DFT results

crystal & case & theory & remark & result \\
\hline
reaction Rh(hfac)* + O* → Rh* + CF3C(O)2CHC(CF3)O* on Rh(111) & hfac: hexafluoroacetylacetonate & harmonic transition-state theory on RPBE//rev-vdW-DF2 & the saddle is only one stage's, and another may be higher; DFT didn't follow the whole path & log10 of the forward rate constant in s⁻¹ (200 °C, per site at unit coverages) -1.9; log10 of the forward rate constant in s⁻¹ (300 °C, per site at unit coverages) 0.7; log10 of the forward rate constant in s⁻¹ (400 °C, per site at unit coverages) 2.5; log10 of the backward rate constant in s⁻¹ (300 °C, per site at unit coverages) 9.1 \\
reaction CO* → C* + O* on Mo/N-terminated β-Mo2N(001) & - & harmonic transition-state theory on RPBE//rev-vdW-DF2 & - & log10 of the forward rate constant in s⁻¹ (200 °C) 1.4; log10 of the forward rate constant in s⁻¹ (300 °C) 3.3; log10 of the forward rate constant in s⁻¹ (400 °C) 4.7; log10 of the backward rate constant in s⁻¹ (300 °C, per site at unit coverages) -3.6; log10 of the reaction probability per collision from the gas (300 °C) -1.2 \\
MoOCl$_{4}$* + Si(CH$_{3}$)$_{3}$* → MoOCl$_{3}$* + SiCl(CH$_{3}$)$_{3}$* on Mo(110) & - & harmonic transition-state theory on rev-vdW-DF2 & this method missed its lab check on barriers; the barrier may be far too high, as the path may not begin at the reactant's lowest pose; only an estimate, as no saddle converged & log10 of the forward rate constant in s⁻¹ (200 °C, per site at unit coverages) -10.4; log10 of the forward rate constant in s⁻¹ (300 °C, per site at unit coverages) -6.1; log10 of the forward rate constant in s⁻¹ (400 °C, per site at unit coverages) -3.1; log10 of the backward rate constant in s⁻¹ (300 °C, per site at unit coverages) -2.1 \\
reaction HCOOH* → HCO* + OH* on Ru(10-15) precovered with 0.6 cymene per nm² & 1.69 nm² cell, cymene: p-cymene & harmonic transition-state theory on rev-vdW-DF2 & this method missed its lab check on clean surfaces' barriers; an adsorbed state may be short-lived; the search may have missed a lower arrangement of the layer & log10 of the forward rate constant in s⁻¹ (200 °C) 8.0; log10 of the forward rate constant in s⁻¹ (300 °C) 9.0; log10 of the forward rate constant in s⁻¹ (400 °C) 9.6 \\
surface reaction C$_{2}$H$_{5}$_ads → CH$_{3}$_ads + CH$_{2}$_ads on TaSi$_{2}$(10$\bar{1}$2), Si termination & - & harmonic transition-state theory on optB88-vdW//rev-vdW-DF2 & the same calculation in rev-vdW-DF2 missed its lab check on barriers & log10 of the forward rate constant in s⁻¹ (200 °C) -5.9; log10 of the forward rate constant in s⁻¹ (300 °C) -2.6; log10 of the forward rate constant in s⁻¹ (400 °C) -0.2 \\
scission of surface-bound CCN into surface-bound CN and a carbon adatom on the Al termination of RuAl(100) & - & harmonic transition-state theory on r2SCAN+rVV10//rev-vdW-DF2 & the same calculation in rev-vdW-DF2 missed its lab check on barriers & log10 of the forward rate constant in s⁻¹ (200 °C) -7.5; log10 of the forward rate constant in s⁻¹ (300 °C) -3.9; log10 of the forward rate constant in s⁻¹ (400 °C) -1.3; log10 of the backward rate constant in s⁻¹ (300 °C, per site at unit coverages) 3.3 \\
reaction CO* → C* + O* on Si-terminated hexagonal MoSi2(10-11) & - & harmonic transition-state theory on RPBE//rev-vdW-DF2 & - & log10 of the forward rate constant in s⁻¹ (200 °C) -3.3; log10 of the forward rate constant in s⁻¹ (300 °C) -0.7; log10 of the forward rate constant in s⁻¹ (400 °C) 1.1; log10 of the backward rate constant in s⁻¹ (300 °C, per site at unit coverages) -4.3; log10 of the reaction probability per collision from the gas (300 °C) -8.7 \\
SiH$_{2}$F* dissociation to SiHF* + H* at the (111) surface of iridium & - & harmonic transition-state theory on rev-vdW-DF2 & this method missed its lab check on barriers; the saddle is mainly another motion than the bond's breaking & log10 of the forward rate constant in s⁻¹ (200 °C) 12.1; log10 of the forward rate constant in s⁻¹ (300 °C) 12.1; log10 of the forward rate constant in s⁻¹ (400 °C) 12.1; log10 of the backward rate constant in s⁻¹ (300 °C, per site at unit coverages) 2.6 \\